DFT results

Compound  Space group  Case  Method  Remark  Specific surface energy [J/m²]
Hf2TiCN2  P3m1  (11-20) surface, 6.3 Å film  DFT-PBEsol  -  3.33
rhombohedral GaAlAsSb  R3m, No. 160  (11-20) surface, 12.6 Å film  PBEsol+D3(BJ)  doubtful: it includes the strain energy of another functional's geometry  0.83
theta-TaN  P-6m2  (11-20) surface, 10.3 Å film  DFT-PBE  -  3.10
InGaAsSb  P3m1  (11-20) surface, 6.6 Å film  PBE+D4  doubtful: it includes the strain energy of another functional's geometry  0.61
rhombohedral ordered Sc0.75In0.25N  R-3m, No. 166  (11-20) surface, 4.9 Å film  DFT-PBE  -  2.50
wurtzite ZnS  P6_3mc, No. 186  (10-10) surface, 9.8 Å film  PET-OMat-S (machine-learned potential)  -  0.38
orthorhombic Al2Cu  Pmmm, No. 47  (110) surface, 8.7 Å film  PBE+D3(BJ)  doubtful: it includes the strain energy of another functional's geometry  1.34
orthorhombic TiIrSi2  Pmc2_1, No. 26  (010) surface, 4.7 Å film  PET-OMAD-S (machine-learned potential)  -  1.51
wurtzite AlN  P63mc  (11-20) surface, 7.8 Å film  DFT-PBE  -  2.23
trigonal CdZn2SSe2  P3m1, No. 156  (11-20) surface, 10.1 Å film  PBEsol+D3  doubtful: it includes the strain energy of another functional's geometry  0.69
ε-FeSi-type NiSi  -  (001) surface, 6.7 Å film  PET-MAD-S 1.6 (machine-learned potential)  -  0.99
orthorhombic TiPdSi2  Pmn2_1, No. 31  (100) surface, 7.8 Å film  rSCAN  doubtful: it includes the strain energy of another functional's geometry  1.20